Crystal & Symmetry & System & Functional & Remark & Result \\
\hline
wurtzite gallium(III) nitride & - & $\mathrm{Sn_{Ga}}$–$\mathrm{V_{Ga}}$ complex, defect charge -1, electron spin 1/2, point symmetry ~C1 & r2SCAN on HSE06 geometries & - & net unpaired spin on all gallium atoms combined -0.02 electrons; net unpaired spin on all nitrogen atoms combined 1.02 electrons; net unpaired spin on all tin atoms combined 0.00 electrons \\
180° DW on (100) in o-Zr$_{0.75}$Hf$_{0.25}$O$_2$ (Pca21) & - & with the tetragonal pattern kept and the polar layers shifted by half a cell, cations ordered with one Hf in each 12-atom cell & r2SCAN+rVV10 & not checked against measurements & polarization jump across the domain wall, O kept within its cation tetrahedron 107.8 μC cm⁻²; dilatation normal to the domain wall 10 pm \\
trigonal Ta$_2$N (ditantalum nitride) & P$\bar{3}$1m & diffusion of interstitial silver & r2SCAN & - & Bader charge on Ag at the saddle point -0.77 e; magnetic moment of Ag at the transition state 0.0 μ_B; relaxation volume at the saddle point 19.2 Å³; d$_{min}$(Ag-Ta) at the TS 2.31 angstrom; d$_{min}$(Ag-N) at the TS 2.73 angstrom \\
monoclinic Al$_7$BN$_8$ & Cm & point defect $\mathrm{As_{i}}$, chemically ordered alloy & r2SCAN with HSE06 band edges & a lower state may be missing; a further charge may be stable & maximum stable charge state, q$_{max}$ 3 e \\
amorphous Ga-Zn oxide (Ga:Zn = 2:1) & - & O atom (bonded to 3 Ga; 2.68 Å from the defect) at an O vacancy holding one H (charge -1; as H on metal; the missing O was bonded to 3 Ga; nearest metals Ga at 1.4 Å, Ga at 1.6 Å, Ga at 2.2 Å, Ga at 3.4 Å and Zn at 3.4 Å) & r2SCAN & such values missed their lab check; a learned potential made the glass; metals trap two of the electrons, and in HSE06 such forms are almost never as stable as charge +1 & oxygen-17 quadrupolar coupling C_Q 5.87 MHz; η (EFG) 0.10 \\
gas-phase reaction CH3CH2C(O)CHCHCCH → CH2C(O)CHCHCCH + CH3 & - & - & a collision-limit estimate on ωB97M-V//PBE0-D3(BJ) with Lindemann falloff & not checked against measurements & upper-limit log10 k (k in s⁻¹) at 300 °C with 100 Pa of N$_2$ as bath gas -13.2 \\
a 5-layer stack of WSe2 in AbA BcB CbC AcA CaC stacking & - & sites lettered from the bottom, anions in capitals & r2SCAN+rVV10 & not checked against measurements & binding energy per pair of adjacent layers 22.21 meV/Å^2; potential step (top vacuum minus bottom vacuum) 0.6 mV; 2D polarization P$_z$ (+z upward, normal to the layers) 0.005 pC/m \\
zinc-blende GaAs & F-43m & C on As's site next to interstitial H, charge 0, C3v symmetry, local vibrational mode: the 4th highest of 4 & r2SCAN & - & harmonic vibrational wavenumber 451 cm⁻¹; harmonic vibrational frequency of the deuterated defect (H → D) 437 cm⁻¹; harmonic wavenumber ν̃ with the defect's carbon-12 atom replaced by carbon-13 436 cm⁻¹ \\